{"compound": "HgCoF6", "space_group": "Fm-3m", "method": "HSE", "volume [Å³/atom]": 17.5}
{"compound": "CaLa₂IrO₆", "space_group": "P1̄", "method": "r²SCAN", "net moment [μB/atom]": 0.00}
{"compound": "Y₂ZrGeSe₆", "space_group": "P2₁/c", "method": "HSE06+D3", "energy of formation [eV/atom]": -1.61}
{"compound": "MgBeS2", "space_group": "Pnma", "method": "r2SCAN+rVV10", "volume [Å³/atom]": 17.0}
{"compound": "In2MoO6", "space_group": "C2/c", "method": "r2SCAN+rVV10", "net moment [μB/atom]": 0.00}
{"compound": "Cs2Pb5B4Se12", "space_group": "P1", "method": "r2SCAN+rVV10", "energy of formation [eV/atom]": -0.53}
{"compound": "V₄Mn₄C", "space_group": "P4/mmm", "method": "r²SCAN", "largest atomic moment [μB]": 2.55, "magnetisation [T]": 0.33, "size of the spin polarisation at Fermi level [%]": 36}
{"compound": "Ta2WNi9", "space_group": "I4/mmm", "system": "(118) surface, no spin", "method": "r²SCAN", "surface energy [J/m2]": 2.75}